r2SCAN+rVV10 gives a freestanding corundum-type Ga$_2$O$_3$ (α phase, R$\bar{3}$c) nanosheet with (10$\bar{1}$0) faces and a thickness of 10 cation layers (indexed with a = 5.0 Å, b = 5.0 Å, c = 13.4 Å, coverage of 7 H$_2$O per 67 Å² on each surface) (remark: not checked against measurements; some molecules are loosely bound and turn easily; sensitive to the arrangement of H) a mean bond length in cation layer 7 (counted from the face with the higher vacuum level) of 1.983 Å, a mean bond length in cation layer 8 (counted from the face with the higher vacuum level) of 1.983 Å, a mean bond length in cation layer 9 (counted from the face with the higher vacuum level) of 1.978 Å and a mean bond length in cation layer 10 (counted from the face with the higher vacuum level) of 1.975 Å.
r2SCAN+rVV10 gives a substrate-free Hf$_{0.5}$Zr$_{0.5}$O$_2$ film 8 cation layers thick, cut parallel to the (111) plane of the non-polar Pbcn crystal (Miller indices referred to a 4.9 × 5.7 × 5.2 Å cell, alternating Hf and Zr planes, clean surface) (remark: not checked against measurements; it may have no barrier to the lower form; only metastable) a mean bond length in cation layer 7 (counted from the face with the higher vacuum level) of 2.088 Å and a mean bond length in cation layer 8 (counted from the face with the higher vacuum level) of 2.057 Å.